We ran HSE06 ΔSCF on r2SCAN geometries on a Ga atom (with a share of the trapped electrons; neighbours O at 1.89, 1.91 and 1.94 Å; nearest metal Zn at 2.56 Å; 1.51 Å from the defect) at an O vacancy with one H 2.1 Å away (charge -1; as H on metal; the missing O was bonded to 1 Ga and 2 Zn; the metals nearest to the vacant site are Ga at 1.5 Å, Zn at 1.6 Å, Zn at 1.9 Å, Ga at 3.3 Å and Zn at 3.4 Å) in amorphous oxide with a metal composition of In:Ga:Zn = 1:1:4 (remark: not checked against measurements; a learned potential made the glass; it may ionize in a larger cell; metals trap two of the electrons, and in HSE06 such forms are almost never as stable as charge +1; without the cell's charged background, about 0.2 eV higher per unit of positive charge) and found that its Ga 2p core-level binding energy shift relative to the Ga average in the defect-free film is -0.31 eV. We ran HSE06 ΔSCF on r2SCAN geometries on a Ga atom (with a share of the trapped electrons; neighbours O at 1.88, 1.89 and 1.97 Å; nearest metal Zn at 2.33 Å; 3.94 Å from the defect) at interstitial H (charge -1; as a hydroxyl; nearest metals Zn at 2.4 Å, Ga at 2.5 Å, Zn at 2.6 Å, Ga at 2.6 Å and In at 3.1 Å) in amorphous oxide with a metal composition of In:Ga:Zn = 1:4:1 (remark: not checked against measurements; a learned potential made the glass; metals trap two of the electrons, and in HSE06 such forms are almost never as stable as charge +1; includes a lasting rearrangement of the glass; without the cell's charged background, about 0.2 eV higher per unit of positive charge) and found that its Ga 2p core-level binding energy shift relative to the Ga average in the defect-free film is -0.83 eV.